Compound; Case; Functional; Remark; Transition-state energy relative to the adsorbed reactant [eV]
the reaction Rh(C2H4)2(acac)* → Rh(C2H4)(acac)* + C2H4* on Rh(211) precovered with 7.3 CO per nm²; 1.78 nm² cell, acac: acetylacetonate; RPBE//rev-vdW-DF2; "the barrier may be far too high, as the path may not begin at the reactant's lowest pose; a lower path may have been missed; DFT didn't follow the whole path; the reactant is unbound in this method, so this means little"; 2.95
the reaction Ru(EtCp)(dmpd)* → Ru(EtCp)* + dmpd* on Ru(0001) precovered with 7.5 CO per nm²; 1.59 nm² cell, dmpd: 2,4-dimethylpentadienyl; r2SCAN+rVV10//rev-vdW-DF2; "the same calculation in rev-vdW-DF2 missed its lab check on clean surfaces' barriers; the barrier may be too high, as the path starts above the reactants' lowest state; DFT didn't follow the whole path"; 1.64